Computed values

beta-LiAl in Fd-3m, (110) surface, 11.2 Å film by r²SCAN+D3(BJ) => N(E) within ~0.2 eV of E_F 0.220 states/eV per atom
SnCdTe2 in R-3m by PBE+D3(BJ) => N(E) within ~0.2 eV of E_F 0.274 states/eV per atom, average band velocity magnitude at E_F 6.743 10⁵ m/s
ordered Zr0.5Ti0.5N in P4/mmm, (110) facet, 11.1 Å thick by DFT (PBEsol) => N(E) within ~0.2 eV of E_F 0.398 states/eV per atom
rock-salt tantalum carbide in Fm-3m by WC => N(E) within ~0.2 eV of E_F 0.321 states/eV per atom, average band velocity magnitude at E_F 9.426 10⁵ m/s